Mg2Ge3O8 (P63mc) / HSE06, on the structure from r2SCAN / HSE06 electronic dielectric constant: 3.26
jeppeite (K2Ti6O13) (C2/m) / HSE06, on the structure from r2SCANh / HSE06 electronic dielectric constant: 4.36
thortveitite (Sc2Si2O7) (C2/m) / HSE06, on the structure from r2SCAN / HSE06 electronic dielectric constant: 3.16
chalcopyrite-type ZnGeP2 / HSE06, on the structure from r2SCAN+rVV10 / HSE06 electronic dielectric constant: 9.63 [measured: electronic permittivity = 10.07 (chalcopyrite)]